Q: What does PBE0 give for InScAl2O6 in P21/c?
A: The calculated VBM–CBM gap is 4.20 eV.

Task: estimate the rev-vdW-DF2 result for Mo-site vanadium (site 1 of 2) in Mo2 Nb1 S8 W1 in Pmm2 (1 in 4).
Answer: a-axis length 3.210 Å, unit-cell parameter b 12.16 Å, cell length c 5.555 Å, mean dopant–neighbour distance over the 6 closest atoms 2.372 Å and ΔV/V (per-atom volumes) -0.371 %

Q: What does PBE+D3(BJ) give for Cl2 Cs1 I1 (11$\bar{2}$0) in R$\bar{3}$m (9.0 Å film) (remark: doubtful: it includes the strain energy of another functional's geometry)?
A: The surface energy per unit area is 0.17 J/m^2.

Task: estimate the PET-OMat-S (machine-learned potential) result for Cr1 Fe2 in P$\bar{3}$m1.
Answer: average volume per atom 11.4 A^3/atom

Q: What does DFT (PBE) give for a film with its surfaces parallel to the (110) planes of B1 Sb1 (about 8 Å thick, with N for the outermost Sb)?
A: The average distance from each atom to its closest neighbor is 1.732 Å, the height difference Δz between the highest and lowest atoms is 5.352 Å and the separation between a replacement atom and the closest atom in the rest of the thin film is 1.385 Å.

Q: What does DFT (LDA) give for Br3 Cl1 K2 Pd1 in Amm2 (remark: doubtful)?
A: The reciprocal of the direction-averaged inverse hole effective mass is 3.031 m_0.

Q: What does DFT (PBEsol) give for Ga substituting for Pb in PbSiGe2 in Pmm2 (1 in 8)?
A: The D(E) averaged from about 0.4 eV below to about 0.4 eV above E$_{F}$ is 0.143 states/eV per atom.

Task: estimate the DFT (r2SCAN) result for Ge2 Hf1 Si2 Ti1 (100) in C2 (6.6 Å film) (remark: doubtful: it includes the strain energy of another functional's geometry).
Answer: surface energy per unit area 1.66 J/m^2